Calculated properties

low-density amorphous InGaZnO4 (5.53 g/cm³), O atom (bonded to 1 Ga and 2 Zn; to 1 Ga and 3 Zn without the defect; 2.79 Å from the defect) at an O vacancy holding one H (charge -1; as H on metal; the missing O was bonded to 1 Ga and 3 Zn; nearest metals Zn at 2.0 Å, Ga at 2.2 Å, Zn at 2.5 Å, Zn at 2.5 Å and Zn at 2.7 Å) / HSE06 on r²SCAN geometries (remark: such values missed their lab check; a learned potential made the glass; it may ionize in a larger cell; metals trap two of the electrons, and in HSE06 such forms are almost never as stable as charge +1) / ¹⁷O quadrupolar coupling constant C_Q: 4.13 MHz